Simulation summary

Crystal & Symmetry & Case & Theory & Result \\
\hline
Hf₃TcIn₂ & P4/mmm, #123 & - & r2SCAN meta-GGA & crystal density 11.78 g/cc; formation energy with respect to competing phases 41 meV/atom; E$_{coh}$ 5.37 eV atom⁻¹; D(E$_F$) 0.44 per eV per atom \\
orthorhombic Bi$_2$SiO$_5$ & Cmc2$_1$ & nonmagnetic calculation & r2SCAN meta-GGA & crystal density 7.82 g/cc; E$_{coh}$ 4.91 eV atom⁻¹ \\
orthorhombic TcTi$_3$ & Immm & - & r2SCAN meta-GGA & crystal density 6.23 g/cc; formation energy with respect to competing phases -15 meV/atom; E$_{coh}$ 5.40 eV atom⁻¹; D(E$_F$) 1.03 per eV per atom \\
cubic PtBa & Fm-3m & - & r2SCAN meta-GGA & crystal density 8.46 g/cc; E$_{coh}$ 4.61 eV atom⁻¹ \\
MnHf7Zr8O32 & Fmm2 & - & r2SCAN meta-GGA & crystal density 7.84 g/cc; formation energy with respect to competing phases 55 meV/atom; E$_{coh}$ 7.44 eV atom⁻¹ \\
monoclinic CdNaGe & P2$_1$/c & - & r2SCAN meta-GGA & crystal density 4.92 g/cc; formation energy with respect to competing phases 14 meV/atom; E$_{coh}$ 2.15 eV atom⁻¹; D(E$_F$) 0.07 per eV per atom \\
orthorhombic BiRhLa$_3$ & Pnma & - & r2SCAN+rVV10 & crystal density 7.80 g/cc; formation energy with respect to competing phases -11 meV/atom; E$_{coh}$ 5.11 eV atom⁻¹; D(E$_F$) 0.77 per eV per atom \\
Sm3AgSiS7 & P63 & - & HSE06 hybrid DFT & crystal density 5.25 g/cc; formation energy with respect to competing phases -11 meV/atom \\
rhombohedral Sb$_8$Te$_3$ & R-3m & - & r2SCAN+D4 & crystal density 6.44 g/cc; formation energy with respect to competing phases 8 meV/atom; D(E$_F$) 0.05 per eV per atom \\
hexagonal Ga$_3$Sc$_{10}$Sb$_3$ & P-62m & - & r2SCAN meta-GGA & crystal density 4.85 g/cc; formation energy with respect to competing phases -4 meV/atom; E$_{coh}$ 4.33 eV atom⁻¹; D(E$_F$) 0.56 per eV per atom \\
orthorhombic Hg$_3$TeSe$_2$ & Imm2 & - & r2SCAN meta-GGA & crystal density 7.82 g/cc; formation energy with respect to competing phases 10 meV/atom; E$_{coh}$ 1.68 eV atom⁻¹; D(E$_F$) 0.01 per eV per atom \\
tetragonal GaTh$_2$ & I4/mcm & - & r2SCAN+rVV10 & crystal density 10.81 g/cc; formation energy with respect to competing phases -8 meV/atom; E$_{coh}$ 5.66 eV atom⁻¹; D(E$_F$) 0.83 per eV per atom \\